Computed values

monoclinic ordered Hf0.5Ti2.5C2 (C2/m) was studied in PBEsol, where its theoretical density equals 6.25 g/cm^3, its decomposition energy ΔEd (compound minus competing phases) equals 94 meV/atom and its N(EF) equals 0.52 per eV per atom.

Interstitial Co in Al5C3N (P63/mmc) was studied in the study of a defect (r²SCAN, against HSE06's band edges), where its defect formation energy (DFE) with EF at the center of the band gap, under defect-favoring growth conditions equals 3.16 eV and its interstitial formation energy at mid-gap (elemental reference) equals 2.47 eV.